When a neutral nickel vacancy defect in C16 Zr₂Ni (I4/mcm, no. 140) (24-atom cell) is calculated with DFT (r2SCAN), the average DOS within approximately ±0.4 eV of the Fermi level is 1.095 states/eV per atom.

We ran PBE+D3(BJ) on NbWSe₄ (C2/m, no. 12) and found that its average volume per atom is 20.4 Å3/atom.

We ran DFT (PBE) on a neutral silicon vacancy defect (site 2 of 5) in ordered Ge₀.₅Si₂.₅N₄ (Pm, no. 6) (28-atom cell) and found that its average outward displacement of the defect's nearest neighbors is 0.123 Å and its maximum host-atom displacement is 0.181 Å.

We ran LAK on YLuSc₂O₆ (R3, no. 146) and found that its computed electronic band gap is 5.07 eV.

When the (101̄1) facet of Ti₃O₂ (R3̄c, no. 167) (8.4 Å film) is calculated with DFT (PBEsol), the workfunction is 2.93 eV.

When the (101̄0) facet of ReRu (R3̄m, no. 166) (6.3 Å film) is calculated with vdW-DF-C09 (remark: doubtful: it includes the strain energy of another functional's geometry), the specific surface energy is 3.81 J/m2.

When a neutral silicon vacancy defect (site 1 of 3) in Lu₂Si₄TaNbO₁₆ (P4̄m2, no. 115) (24-atom cell) is calculated with DFT (PBE), the average outward displacement of the defect's nearest neighbors is -0.236 Å and the maximum host-atom displacement is 1.227 Å.

We ran PBE+D3(BJ) on bismuth replacing tin in NbSnTe₄ (P2/m, no. 10) (1 in 4) and found that its average DOS within approximately ±0.4 eV of the Fermi level is 0.507 states/eV per atom.

When an isolated sheet of LiCuBr₂ (P4̄m2, no. 115) (4 layers) is calculated with PBE+D3(BJ), the E_vac − E_CBM is 3.47 eV.

We ran rev-vdW-DF2 on Ga substituting for Ge in GeSb2Se4 (R3m) (1 in 4) (remark: doubtful) and found that its substitution energy is -0.14 eV.

When the (010) facet of CuIn₂ (C2/m, no. 12) (6.9 Å film) is calculated with DFT (PBEsol), the average distance from each atom to its closest neighbor is 2.568 Å, the separation of the film's two opposite outermost atomic planes is 5.054 Å and the shortest interatomic distance is 2.507 Å.

When the (100) facet of TiNbO₄ (Cmmm, no. 65) (13.2 Å film) is calculated with optB86b-vdW+U (remark: doubtful: it includes the strain energy of another functional's geometry), the specific surface energy is 0.99 J/m2.

When Bi₂S₃ (R3̄m, no. 166) is calculated with LDA+SOC (remark: doubtful: the gap is so narrow that the bands may be crossed or inverted), the computed min. direct gap is 0.076 eV. As measured, Bi2S3 (Pnma) has a smallest direct gap of 1.7 eV (electrodeposited film).

When CSi₃ (P3m1, no. 156) is calculated with DFT (PBEsol), the average DOS within approximately ±0.2 eV of the Fermi level is 0.195 states/eV per atom.

We ran SevenNet-l3i5 (machine-learned potential) on iron replacing cobalt in stannite-type Cu₂CoSnS₄ (1 in 4) and found that its substitution energy is -0.30 eV.

When ordered ZnS₀.₈Se₀.₂ (Imm2, no. 44) is calculated with DFT (PBEsol), the ΔHf is -0.78 eV per atom.

When the (100) facet of TiCuAl₄ (P4/nmm, no. 129) (4.0 Å film) is calculated with DFT (PBE), the average DOS within approximately ±0.2 eV of the Fermi level is 0.762 states/eV per atom.

When antimony replacing arsenic in AlAs (1 in 16) is calculated with PET-OMat-S (machine-learned potential), the substitution energy is 0.85 eV.

We ran DFT (PBE) on a neutral interstitial hydrogen atom in YScInN₃ (P3m1, no. 156) (24-atom cell, from the pure elements) and found that its defect formation energy is 1.19 eV.

We ran DFT (r2SCAN) on Ag4BrCl3 (Pm-3m) and found that its ΔHf is -0.61 eV per atom.

When SrCa₅Nb₂O₈ (I4/mmm, no. 139) is calculated with DFT (PBEsol) (remark: doubtful), the average DOS within approximately ±0.4 eV of the Fermi level is 0.396 states/eV per atom.

When IrPtCo₂Ni₄Si₈ (Cm, no. 8) is calculated with DFT (PBE) (remark: doubtful: it includes the strain energy of another functional's geometry), the ΔHf is -0.54 eV per atom.

We ran DFT-LDA on the (11-20) surface of TaSiC2 (R3m) (9.6 Å film) (remark: doubtful: it includes the strain energy of another functional's geometry) and found that its specific surface energy is 2.28 J/m2.

We ran MACE-MPA-0 (machine-learned potential) on a neutral As-on-P antisite in Al2AsP (P-4m2) (32-atom cell, from the pure elements) and found that its defect formation energy is 0.29 eV.

We ran DFT (PBE) on MgZn₄CdO₆ (P3m1, no. 156) and found that its ΔHf is -1.53 eV per atom.

We ran DFT (PBE) on neutral interstitial fluorine in CoF₂ (P4₂/mnm, no. 136) (24-atom cell) and found that its total magnetic moment per cell is 25 μ_B and its maximum spin magnetic moment on a single atom is 2.759 μ_B.

We ran DFT (PBE) on the (110) surface of TlIn (Imma) (8.4 Å film) and found that its workfunction is 3.78 eV.

We ran DFT (PBE) on the (001) surface of WGe2 (I4/mmm) (16.4 Å film) and found that its workfunction is 4.34 eV.

We ran rVV10 on an isolated sheet of orthorhombic SnS (Pnma, no. 62) (1 layer) and found that its E_vac − E_VBM is 4.77 eV. In experiments on SnS (Pnma), the ionisation energy is 4.71 eV (single crystal, 300 K, XPS).

When a neutral Si vacancy (next to 3 Si and 1 Sn) in SnSi3 (R3m) (28-atom cell, Si-rich) is calculated with MACE-MPA-0 (machine-learned potential), the defect formation energy is 1.38 eV.

We ran r2SCAN+rVV10 on an isolated sheet of SnGeBi₄S₈ (C2/m, no. 12) (1 layer) and found that its E_vac − E_VBM is 6.17 eV.

We ran DFT (r2SCAN) on the (101̄0) facet of VMoN₂ (P3̄m1, no. 164) (7.3 Å film) and found that its workfunction is 4.43 eV.